Calculated properties

We ran HSE06 on r2SCAN geometries on an O atom (bonded to 1 In, 1 Ga and 1 Zn; 3.31 Å from the defect) at an O vacancy (charge +2; the missing O was bonded to 1 In and 3 Zn; nearest metals In at 2.0 Å, Zn at 2.4 Å, Zn at 2.4 Å, Zn at 2.5 Å and Zn at 3.1 Å) in amorphous In-Ga-Zn-O (In:Ga:Zn = 1:1:4) (remark: such values missed their lab check; a learned potential made the glass) and found that its NQCC C_Q for ¹⁷O is 5.05 MHz. We ran HSE06 (relaxed in HSE06) on interstitial O in amorphous In-Ga-Zn oxide (In:Ga:Zn = 4:1:1) (at a site where it rests at charge 0 as a peroxide ion, with O bonded to Zn at 2.01 Å, In at 2.21 Å, In at 2.65 Å, and O bonded to In at 2.20 Å, In at 2.26 Å) (remark: a learned potential made the glass; not checked against measurements, and a related check on crystals missed; the RPA puts such levels lower in energy; one site in one model; includes a lasting rearrangement of the glass) and found that its trap depth Ec − Et (0/2-) is 0.35 eV. We ran RPBE on Ag self-diffusion along the Σ11 (113)[1-10] symmetric tilt grain boundary in fcc Ag (remark: the same calculation in r2SCAN missed its lab check) and found that its Q along [1-10] (formation + migration) is 0.75 eV and its Q along [33-2] (formation + migration) is 1.08 eV. When Ag on Pd's site beside a vacancy of Se in free-standing monolayer PdSe2 (pentagonal) is calculated with HSE06 (remark: such values missed their lab check), the trap level Et − Ev (0/1-) is 1.21 eV, the trap depth Ec − Et (0/1-) is 1.00 eV and the charge-state transition energy E(0/-1) on the absolute vacuum scale is -4.76 eV. We ran transition-state theory on ωB97M-V//r2SCAN+rVV10 on the reaction O-H* + Hf(OiPr)4 → O-Hf(OiPr)3* + iPrOH (Hf(OiPr)4 = tetraisopropoxohafnium) on a-TiO2 slab with 4.1 surface OH per nm² (supercell area 1.46 nm², p_gas = 10 Pa) (remark: not checked against measurements; includes a surface proton's move; one patch of a glass that a learned potential made; the path is probably at a poor site) and found that its kB T² d ln k_des/dT for the gaseous product at 250 °C is 0.91 eV and its log10 of the rate coefficient for desorption of the gaseous product in s⁻¹ at 250 °C is 9.1. When an O atom (neighbours Ga at 1.85 Å (which has 4 O), In at 2.13 Å (6 O), In at 2.25 Å (5 O); 2.73 Å from the defect) at an O vacancy (charge +1; the missing O was bonded to 3 In; nearest metals In at 1.8 Å, In at 2.3 Å, In at 2.4 Å, Ga at 2.9 Å and Ga at 3.5 Å) in a-InGaZnO4 obtained at a quenching rate of 3 K ps⁻¹ is calculated with LAK on r2SCAN geometries (remark: a learned potential made the glass; it may ionize in a larger cell; this form is never the stable one in HSE06), the local s spin magnetization inside the PAW sphere is 0.009 electrons and the p-electron spin moment of the atom within its PAW sphere is 0.056 electrons. When a nickel vacancy (V_Ni) in Al3Ni intermetallic (space group Pnma) is calculated with RPBE + dilute-defect thermodynamics (remark: not checked against measurements), the effective energy of formation of the defect at low temperature, stoichiometric crystal is 0.97 eV. We ran LAK with a full core hole on r2SCAN geometries on an O atom (of a hydroxyl; neighbours Zn at 2.01 Å (which has 5 O), Zn at 2.04 Å (4 O), Zn at 2.08 Å (5 O); H at 1.007 Å; 1.01 Å from the defect) at interstitial H (charge +1; as a hydroxyl; nearest metals Zn at 2.3 Å, Zn at 2.3 Å, Zn at 2.5 Å, In at 2.6 Å and In at 2.7 Å) in amorphous In-Ga-Zn-O (In:Ga:Zn = 3:1:2) (convolved with a 1 eV broadening function, energies calibrated on the observed peak of ZnO) (remark: such values missed their lab check; a learned potential made the glass) and found that its photon energy at which the O K-edge absorption cross section first reaches 0.25 Mb is 533.93 eV, its intensity-weighted mean energy of the O K-edge absorption (528–548 eV) is 539.72 eV and its photon energy hν of the single maximum in the O K-edge photoabsorption cross-section is 539.5 eV.